Computed values

compound & space group & case & theory & result \\
\hline
MgBeTe2 & Pmn2_1 & hole carriers & r²SCAN+SOC & maximum PF/τ at 300 K 5.0 ×10¹⁰ W/(m K² s); maximum PF/τ at 600 K 15 ×10¹⁰ W/(m K² s); maximum PF/τ at 900 K 27 ×10¹⁰ W/(m K² s) \\
ZnInGaTe2Se2 & C2 & n-type carriers & r²SCAN+SOC & maximum power factor per unit relaxation time (PF/τ) for Seebeck magnitudes ≥ 100 μV/K at 900 K 19 ×10¹⁰ W/(m K² s) \\
HfSe2 & R-3m & holes & HSE06+SOC & maximum power factor per unit relaxation time (PF/τ) for Seebeck magnitudes ≥ 100 μV/K at 300 K 4.8 ×10¹⁰ W/(m K² s) \\
RbAlF4 & P4/mbm & electrons & HSE06+SOC & maximum PF/τ at 300 K 2.9 ×10¹⁰ W/(m K² s); maximum PF/τ at 600 K 8.2 ×10¹⁰ W/(m K² s); maximum PF/τ at 900 K 15 ×10¹⁰ W/(m K² s) \\